reaction Rh(acac)(cod)* → Rh(CH3C(O)CHC(CH2)O)(cod)* + H* on Rh(100), acac: acetylacetonate, cod: 1,5-cyclooctadiene by rev-vdW-DF2 -> stretched C-H bond length in the TS geometry (bond breaking) 1.48 Å, magnitude of the imaginary frequency at the transition state in the rigid-slab approximation 636 cm^-1, q_Bader(ads) at the TS -0.50 e, ΔZPE‡ (forward) -0.18 eV
reaction Ir(EtCp)(cod)* → Ir(cyclo[CCH2CH2CHCHCH2CH2CH])(EtCp)* + H* on Ir(211) precovered with 1.1 (EtCp) per nm², 1.82 nm² cell, cod: 1,5-cyclooctadiene by rev-vdW-DF2 (remark: the barrier may be far too high, as the path may not begin at the reactant's lowest pose; the layer rearranges into a higher form than its reference, and a lower one may exist; the search may have missed a lower arrangement of the layer) -> stretched C-H bond length in the TS geometry (bond breaking) 1.43 Å, magnitude of the imaginary frequency at the transition state in the rigid-slab approximation 572 cm^-1, q_Bader(ads) at the TS -0.23 e, ΔZPE‡ (forward) -0.09 eV
CHCHCHCHCH* + O* -> CHCHCHCHC* + OH* on Pt (111) by rev-vdW-DF2 -> stretched C-H bond length in the TS geometry (bond breaking) 1.39 Å, H–O distance in the transition state, forming bond 1.26 Å, magnitude of the imaginary frequency at the transition state in the rigid-slab approximation 1511 cm^-1, q_Bader(ads) at the TS -0.64 e, ΔZPE‡ (forward) -0.14 eV